DFT results

With DFT (r2SCAN), we obtain for In4AlN3As2 (space group Cm, no. 8) (-1% uniaxial strain along [010]) a lattice constant a of 12.42 angstrom, a b-axis length of 3.680 angstrom, a c of 9.411 angstrom, a volumetric mass density of 6.104 g/cm³, a ⟨d_NN⟩ of 2.170 angstrom and a shortest Al nearest-neighbour distance of 1.876 angstrom.

With hybrid DFT (HSE06), we obtain for V4Rh4As3P (space group Pm, no. 6) (remark: doubtful) a ΔH_f of -0.9 eV per atom.

Calculations on Co2PtPd (space group Pmmm, no. 47) with DFT (LDA) yield a net spin moment of 1.1 Bohr magnetons per atom.

With DFT (PBEsol), we obtain for Li4CdN2 (space group C2/m) (remark: doubtful: it relaxed to a cell whose proportions differ from the given one's by over 8%; without LO-TO splitting) an ω_max(Γ) of 628 cm⁻¹.

Calculations on Fe2PdNi5 (space group Pbam, no. 55) (-0.5% biaxial strain in the (001) plane) with DFT (PBEsol) yield a DOS within ~0.4 eV of E_F of 0.881 states/eV per atom, an electron spin polarization in an energy window around E_F of -62.95 %, a max. atomic spin moment m_s of 2.915 μB, a total energy per atom referenced to zero strain of 0.523 meV atom⁻¹ and an average in-plane stress (σ_xx + σ_yy)/2 (tensile > 0) of -1.278 GPa.

With DFT (PBEsol), we obtain for NaAlTe2 (space group P-3m1, no. 164) a CBM effective mass of 0.31 mₑ.

With DFT (r2SCAN), we obtain for Ag2CuSnTe4 (space group C2, no. 5) a volume per atom of 31 Å3/atom.

Calculations on HfSbTe4 (space group C2/m) with vdW-DF yield a theoretical band gap E_g of 0.0 eV.

Calculations on IrNi (space group I41/amd, no. 141) with DFT (LDA) yield a DOS within ~0.2 eV of E_F of 1.054 states/eV per atom and a Fermi velocity averaged over the Fermi surface of 3.578 10⁵ m/s.

With WC, we obtain for RbAgSiCl6 (space group P312, no. 149) a strong-absorption edge at α = 10 × 10⁴ cm⁻¹ of 4.869 eV, a reflectance at 589 nm of 8.805 %, a 589 nm refractive index of 1.844, an imaginary part of the refractive index at 589 nm of 0.000, a 193 nm refractive index of 2.324 and an imaginary part of the refractive index at 193 nm of 0.372.

Calculations on Be2Zn2STe3 (space group Pmm2, no. 25) with DFT (PBEsol) yield a volume per atom of 23 Å3/atom.

With r²SCAN+D3(BJ), we obtain for Cu2HgSnS2Te2 (space group Fmm2, no. 42) a DOS within ~0.2 eV of E_F of 0.069 states/eV per atom.